DFT results

At the DFT-HSE06 level, Be on Ga's site next to In on Ga's site in wurtzite GaN in P63mc (charge 0, spin 1/2, about C1 symmetry, nucleus: Ga with 4 N at 1.93 to 1.96 Å, 1.94 Å from the atom with the most spin) (remark: the isotropic part lacks core polarization) shows an isotropic ⁶⁹Ga hyperfine coupling a of -95.9 MHz and an axial ⁶⁹Ga hyperfine coupling b (A∥ = a + 2b) of -0.61 MHz.